DFT results

Q: What does transition-state theory on optB88-vdW//r²SCAN+rVV10 (no better than guessing on published processes) give for the initial uptake of (benzene)(1,3-cyclohexadiene)ruthenium with no inhibitor on clean (0001) surface of ruthenium versus AlN(0001) with 3/4 ML of NH2 and 1/4 ML of NH3 bound atop the surface Al atoms (precursor partial pressure 10 Pa) (remark: r2SCAN+rVV10 missed its lab check on sticking probabilities; first steps on ideal surfaces, not a film's selectivity; this approach missed its lab check on selectivity; uptake on AlN may be too low; uptake on Ru(0001) may be too high)?
A: The log10 of the uptake rate on Ru(0001) over that on AlN (250 °C) is 21.6 and the log10 of the uptake rate on Ru(0001) over that on AlN (350 °C) is 18.5.